Computed values

Formula, System, Method, Remark, Result
a-TiO2 (4.1 OH/nm²), "reaction O-H* + MoO2Cl2 → O-MoO2Cl* + HCl at a full inhibitor layer of aniline (bound by aniline + OH* → C6H6N* + H2O; 2.7 per nm²), less one molecule per cell,, lateral cell area: 1.46 nm²", optB88-vdW//r²SCAN+rVV10, not checked against measurements; one patch of a glass that a learned potential made, "apparent activation energy relative to the separated reactants -0.52 eV; activation barrier from the adsorbed state 0.93 eV; transition-state destabilization by the inhibitor (positive if raised), inhibited minus uninhibited surface at their respective best sites 0.25 eV; ΔEr for forming the adsorbed products from the non-interacting reactants -1.10 eV; reaction energy including product desorption, relative to the separated reactants -0.59 eV"
gaseous WSCl2, name: dichlorosulfidotungsten, B2GP-PLYP-D3(BJ)//ωB97X-D3(BJ), "the singlet is spin-contaminated, so the true gap may differ much; a ground state's spin is unsure", singlet energy relative to the triplet (without ZPE) 0.01 eV